Simulation summary

With PBE, we obtain for a lead-for-lithium substitution (Pb_Li) in AgLiTa₂O₆ in R3, no. 146 (1 of 4 replaced) an a of 5.560 Å, a lattice constant c of 13.95 Å, an average distance from the impurity site to the 6 nearest atoms of 2.611 Å and a relative change in mean atomic volume of 4.711 %.